Relaxed structures from a DFT study of the aqueous equilibrium [Zr(OH)4(H2O)2] + C4H7NO4 ⇌ [Zr(C4H5NO4)(OH)2(H2O)2] + 2 H2O; ligand, in any protonation state: L-aspartate

They can include metastable forms and fragments. Learned potentials proposed many of the starting structures.

A dissolved species (4 C, 13 H, 1 N, 9 O and 1 Zr atoms, singlet), relaxed in B3LYP-D4 in a continuum of water:
28
pbc="F F F"
Zr 0.278 2.544 0.194
N 0.025 -3.252 -0.448
C -0.77 -2.584 0.629
C 0.165 -1.797 1.565
C 0.792 -0.623 0.83
O 0.311 0.538 1.065
O 1.695 -0.849 -0.008
C -1.821 -1.641 0.004
O -2.817 -1.368 0.701
O -1.539 -1.174 -1.139
H 0.58 -2.564 -0.98
H -0.583 -3.749 -1.111
H -1.269 -3.38 1.196
H 0.957 -2.466 1.932
H -0.426 -1.443 2.418
O 1.843 1.501 -1.178
O -1.19 1.444 -1.185
O 0.295 3.949 -1.242
O -1.227 3.209 1.316
O 1.788 3.143 1.356
H 0.681 -3.939 -0.05
H -1.361 0.458 -1.198
H 1.92 0.55 -0.87
H 1.647 1.475 -2.127
H -1.33 1.774 -2.086
H 0.798 3.957 -2.067
H -2.19 3.162 1.249
H 2.747 3.126 1.232

A dissolved species (4 C, 11 H, 1 N, 8 O and 1 Zr atoms, singlet), relaxed in B3LYP-D4 in a continuum of water:
25
pbc="F F F"
Zr -1.326 -1.014 -1.054
N 0.453 1.02 1.829
C 0.956 1.683 0.588
C 2.159 0.93 0.012
C 1.927 -0.487 -0.512
O 0.8 -0.731 -1.091
O 2.833 -1.322 -0.416
C -0.186 1.869 -0.425
O -1.187 1.069 -0.321
O -0.068 2.757 -1.272
H -0.284 1.581 2.275
H 0.049 0.075 1.644
H 1.297 2.683 0.887
H 2.964 0.904 0.761
H 2.536 1.519 -0.84
O -3.173 -0.984 -0.245
O -1.241 -2.972 -1.432
O -0.641 -1.55 1.197
O -1.647 -0.419 -2.943
H 1.211 0.913 2.516
H -3.584 -0.224 0.189
H -0.675 -3.719 -1.201
H -1.353 -1.854 1.784
H 0.068 -2.21 1.273
H -1.886 0.482 -3.203

A dissolved species (4 C, 9 H, 1 N, 7 O and 1 Zr atoms, singlet), relaxed in B3LYP-D4 in a continuum of water:
22
pbc="F F F"
Zr 0.651 0.915 1.025
N -1.174 0.232 -0.37
C -0.798 -1.07 -0.955
C 0.153 -0.881 -2.147
C 1.446 -0.105 -1.918
O 1.575 0.575 -0.816
O 2.319 -0.113 -2.788
C -0.145 -1.921 0.147
O 0.407 -1.244 1.103
O -0.139 -3.15 0.072
H -1.397 0.907 -1.107
H -2.027 0.131 0.188
H -1.68 -1.616 -1.321
H 0.418 -1.862 -2.567
H -0.391 -0.344 -2.944
O 2.241 0.977 2.207
O 0.091 2.791 0.79
O -0.881 0.762 2.68
H 2.854 0.346 2.608
H -0.66 3.294 0.449
H -1.549 1.459 2.788
H -1.318 -0.084 2.874

A dissolved species (4 C, 11 H, 1 N, 8 O and 1 Zr atoms, singlet), relaxed in B3LYP-D4 in a continuum of water:
25
pbc="F F F"
Zr -0.382 -0.682 -1.004
N 0.182 -0.785 1.31
C -0.483 0.325 2.011
C 0.293 1.637 1.832
C 0.559 2.108 0.404
O 0.3 1.298 -0.571
O 1.026 3.238 0.222
C -1.907 0.425 1.448
O -2.069 -0.105 0.28
O -2.799 0.993 2.083
H 1.193 -0.765 1.466
H -0.147 -1.68 1.683
H -0.562 0.132 3.091
H -0.225 2.447 2.364
H 1.279 1.531 2.317
O -0.374 -2.675 -0.885
O -1.919 -0.554 -2.33
O 1.956 -1.021 -0.88
O 0.54 -0.352 -3.097
H 0.181 -3.25 -0.342
H -2.814 -0.473 -1.971
H 2.511 -0.23 -0.979
H 2.324 -1.682 -1.49
H -0.066 0.042 -3.746
H 1.403 0.078 -3.215

A dissolved species with 12 outer waters (4 C, 35 H, 1 N, 20 O and 1 Zr atoms, singlet), relaxed in B3LYP-D4 in a continuum of water:
61
pbc="F F F"
Zr -0.588 0.349 0.009
N -0.122 0.465 2.329
C -0.932 1.537 2.929
C -0.29 2.913 2.705
C -0.003 3.307 1.263
O -0.153 2.424 0.336
O 0.378 4.463 1.017
C -2.329 1.458 2.3
O -2.377 0.863 1.153
O -3.308 1.954 2.864
H 0.874 0.617 2.506
H -0.364 -0.434 2.769
H -1.046 1.396 4.014
H -0.918 3.696 3.153
H 0.673 2.947 3.242
O -0.54 -1.628 0.36
O -2.107 0.124 -1.402
O 1.696 0.136 0.154
O 0.309 0.809 -2.049
H 0.023 -2.145 0.983
H -2.974 -0.102 -1.034
H 2.163 0.906 -0.245
H 2.03 -0.652 -0.357
H -0.292 1.271 -2.655
H 1.162 1.322 -2.031
O -1.649 -1.635 -3.435
H -1.251 -1.137 -4.164
H -1.815 -0.96 -2.723
O -0.441 3.947 -3.418
H -1.169 3.511 -2.908
H -0.086 3.251 -3.992
O -2.885 -2.434 1.564
H -3.023 -3.371 1.361
H -2.108 -2.166 1.015
O 3.51 -2.956 1.14
H 3.26 -2.622 0.247
H 3.936 -2.203 1.579
O 2.541 -2.001 -1.265
H 1.71 -2.425 -1.606
H 3.086 -1.801 -2.04
O 2.565 2.132 -1.528
H 2.265 3.087 -1.519
H 3.36 2.092 -2.08
O 0.896 -3.384 1.924
H 1.852 -3.224 1.74
H 0.637 -4.114 1.314
O 0.101 -3.06 -1.805
H -0.446 -2.693 -2.538
H -0.203 -2.526 -1.022
O 0.069 -5.203 -0.021
H 0.703 -5.894 -0.263
H 0.058 -4.584 -0.786
O -2.423 2.88 -1.833
H -2 3.114 -0.991
H -2.405 1.894 -1.817
O -0.966 -2.176 3.665
H -0.255 -2.643 3.177
H -1.741 -2.277 3.072
O 1.505 4.586 -1.525
H 0.794 4.407 -2.185
H 1.051 4.591 -0.648

A dissolved species with 12 outer waters (4 C, 35 H, 1 N, 20 O and 1 Zr atoms, singlet), relaxed in B3LYP-D4 in a continuum of water:
61
pbc="F F F"
Zr -0.927 0.245 0.344
N -0.69 0.105 2.703
C -1.488 1.167 3.336
C -0.75 2.51 3.305
C -0.264 3.006 1.95
O -0.33 2.219 0.931
O 0.207 4.152 1.87
C -2.822 1.24 2.584
O -2.786 0.778 1.377
O -3.824 1.729 3.111
H 0.291 0.173 2.983
H -1.016 -0.811 3.035
H -1.708 0.932 4.388
H -1.38 3.295 3.748
H 0.144 2.437 3.948
O -1.062 -1.787 0.419
O -2.339 0.291 -1.156
O 1.283 -0.29 0.744
O 0.206 0.797 -1.563
H -0.452 -2.289 0.999
H -3.266 0.286 -0.878
H 1.908 0.489 0.755
H 1.653 -0.917 0.069
H -0.185 0.393 -2.377
H 1.197 0.684 -1.648
O -0.29 -2.748 -2.014
H -0.617 -2.086 -2.661
H -0.658 -2.438 -1.145
O 2.205 -2.01 -1.193
H 2.72 -2.788 -0.933
H 1.354 -2.357 -1.566
O 0.836 3.387 -2.507
H 0.115 3.949 -2.828
H 0.405 2.58 -2.151
O -3.327 -2.701 1.612
H -2.568 -2.373 1.065
H -3.537 -3.576 1.255
O 2.616 2.105 -4.245
H 2.14 1.762 -5.017
H 1.949 2.632 -3.746
O 3.098 1.676 0.474
H 2.75 2.59 0.333
H 3.205 1.333 -0.441
O 0.889 -2.817 2.222
H 1.489 -3.527 1.947
H 1.347 -1.986 1.998
O -1.509 -2.7 3.771
H -2.201 -2.784 3.079
H -0.672 -2.883 3.3
O -1.283 -0.53 -3.405
H -1.636 -0.208 -4.247
H -1.918 -0.246 -2.688
O 2.82 0.53 -2.01
H 2.832 -0.449 -2.031
H 2.866 0.891 -2.925
O 2.116 4.207 -0.124
H 1.666 3.999 -0.972
H 1.386 4.268 0.536
O -1.101 -5.324 -2.559
H -0.293 -5.809 -2.785
H -0.797 -4.402 -2.377

A dissolved species with 12 outer waters (4 C, 37 H, 1 N, 21 O and 1 Zr atoms, singlet), relaxed in B3LYP-D4 in a continuum of water:
64
pbc="F F F"
Zr 0.231 2.282 0.645
N -0.384 -3.463 0.444
C -1.08 -2.642 1.472
C -0.082 -1.918 2.399
C 0.703 -0.826 1.688
O 0.173 0.329 1.677
O 1.796 -1.096 1.123
C -2.039 -1.643 0.794
O -2.935 -1.14 1.512
O -1.827 -1.362 -0.418
H -0.025 -2.883 -0.336
H -1.035 -4.173 0.028
H -1.669 -3.331 2.09
H 0.605 -2.661 2.826
H -0.66 -1.466 3.214
O 2.156 1.223 -0.242
O -0.736 1.017 -1.014
O 0.458 3.617 -0.856
O -1.571 2.754 1.317
O 1.374 3.101 2.027
H 0.441 -3.945 0.842
H -1.178 0.161 -0.785
H 2.226 0.35 0.228
H 2.013 0.994 -1.194
H -0.131 0.821 -1.766
H 1.288 4.068 -1.128
H -2.431 2.296 1.16
H 2.314 3.287 2.243
O -1.901 4.107 -2.063
H -1.731 4.395 -2.972
H -1.001 3.951 -1.665
O 2.883 4.859 -1.495
H 3.491 4.197 -1.089
H 3.085 4.835 -2.442
O 4.32 2.901 -0.166
H 5.115 2.501 -0.549
H 3.617 2.207 -0.204
O -3.456 -1.947 4.091
H -3.261 -1.68 3.161
H -4.293 -2.431 4.035
O 4.07 3.653 2.46
H 4.5 3.011 3.044
H 4.309 3.369 1.546
O -3.894 1.372 0.758
H -3.846 1.507 -0.217
H -3.593 0.45 0.925
O -2.251 -5.153 -0.791
H -1.877 -5.919 -1.254
H -2.441 -4.486 -1.498
O 1.312 0.376 -2.684
H 1.382 -0.592 -2.496
H 1.584 0.516 -3.603
O 2.455 -3.849 1.276
H 2.989 -4.09 0.505
H 2.375 -2.871 1.232
O 1.36 -2.08 -1.547
H 1.988 -2.767 -1.82
H 1.709 -1.737 -0.701
O -2.668 -3.014 -2.455
H -2.341 -2.378 -1.778
H -2.03 -2.955 -3.182
O -3.684 2.006 -1.956
H -3.261 1.255 -2.398
H -3.012 2.732 -2.003

A dissolved species with 12 outer waters (4 C, 37 H, 1 N, 21 O and 1 Zr atoms, singlet), relaxed in B3LYP-D4 in a continuum of water:
64
pbc="F F F"
Zr 0.817 1.207 1.227
N 0.976 -3.987 -1.095
C -0.051 -3.639 -0.063
C 0.595 -3.319 1.298
C 1.394 -2.025 1.281
O 0.71 -0.954 1.396
O 2.637 -2.042 1.128
C -0.906 -2.465 -0.594
O -1.967 -2.207 0.019
O -0.446 -1.842 -1.591
H 1.165 -3.145 -1.663
H 0.624 -4.706 -1.739
H -0.7 -4.514 0.068
H 1.235 -4.159 1.596
H -0.216 -3.222 2.03
O 3.054 0.627 1.066
O 0.864 0.513 -0.951
O 1.559 3.003 0.655
O -1.147 1.55 0.963
O 0.831 1.308 3.22
H 1.886 -4.319 -0.692
H 0.431 -0.344 -1.165
H 3.141 -0.356 0.993
H 3.487 1.058 0.289
H 0.537 1.157 -1.638
H 2.381 3.043 0.128
H -1.724 1.178 0.26
H 0.492 0.561 3.763
O -0.177 4.994 0.26
H 0.512 4.286 0.408
H 0.324 5.801 0.069
O -0.182 -1.001 4.474
H -0.918 -1.272 3.871
H -0.597 -0.901 5.343
O -1.586 4.048 -1.86
H -1.73 4.779 -2.48
H -1.083 4.446 -1.101
O -3.078 1.014 2.81
H -2.327 1.287 2.223
H -3.861 1.068 2.219
O -0.076 2.055 -2.912
H -0.71 1.353 -3.189
H -0.626 2.799 -2.552
O -2.956 0.25 -0.702
H -2.764 0.291 -1.661
H -2.649 -0.655 -0.438
O 3.513 -4.441 0.087
H 3.383 -3.567 0.528
H 4.231 -4.302 -0.549
O 2.643 2.238 -3.4
H 1.665 2.174 -3.294
H 2.888 1.462 -3.927
O -1.769 -0.092 -3.221
H -1.317 -0.8 -2.695
H -2.12 -0.525 -4.014
O -5.068 1.092 0.807
H -5.723 0.38 0.868
H -4.389 0.762 0.168
O -2.311 -1.624 2.821
H -2.121 -1.853 1.889
H -2.654 -0.696 2.795
O 3.83 2.284 -0.937
H 3.433 2.235 -1.845
H 4.711 2.669 -1.051
